DFT results

Within PET-MAD-S 1.6 (machine-learned potential), Hf3PbO8 [Immm] (remark: doubtful: the cell and its end members may not have kept one structure) is found to have an energy of mixing from PbO2 and HfO2 in the P42/mnm structure of 22.10 meV/atom.